Simulation summary

When a tetragonal CuIr₃Zn₄(100) slab (space group I4/mmm, no. 139) (d_slab = 6.3 Å) is calculated with r2SCAN, the mean distance to the closest neighbouring atom is 2.543 angstrom, the slab thickness between the outermost nuclei is 4.555 angstrom and the min. internuclear distance is 2.473 angstrom. When an I dopant on a Se site (I_Se) in monoclinic AgCs₂NbSe₄ (space group C2/c, no. 15) (on 1 of 16 sublattice sites) is calculated with SCAN+rVV10, the total spin moment per cell is 0.999 μ_B and the maximum site-projected spin moment is 0.718 μ_B.